Calculated properties

At the HSE06 level, triclinic Fe₂Si₈As₃P₅ (P1, #1) (P1 order with 42% unlike pairs) shows a volume of 16 Å³/atom.